Calculated properties

According to r2SCAN + Landauer transport, interstitial O at the asymmetric 53° grain boundary (12 -10 -2 3)/(-4 -6 10 13) in hcp Ru (site ranked 83 of 161 from the most stable by a learned potential, 0.77 solute atoms per nm²) (remark: this method missed its lab check on pure metals' clean boundaries) has an additional specific resistance due to the solute of 0.034 fΩ m², a RA of 0.821 fΩ m², a mean electron reflection probability, (12 -10 -2 3)-grain side of 53.0 %, a mean electron reflection probability, (-4 -6 10 13)-grain side of 60.1 % and a Landauer conductance divided by cross-sectional area of 0.6889 ×10¹⁵ S/m².